Compound  Symmetry  System  Theory  Remark  Franck–Condon shift d_FC in charge state +4, from the geometry of charge state +3 [eV]  Huang–Rhys factor S for relaxation in charge state +4 from the geometry of charge state +3  Effective phonon energy ħΩ in charge state +4, along the +4/+3 configuration coordinate [meV]  Effective phonon energy ħΩ in charge state +3, along the +4/+3 configuration coordinate [meV]
monoclinic HfO2  P21/c  interstitial C, net spin 0 μB at charge +4 and 1 μB at charge +3, in a metastable form at charge +3  HSE  one charge is never the lowest (negative U); such values missed their lab check  1.25  38  28  27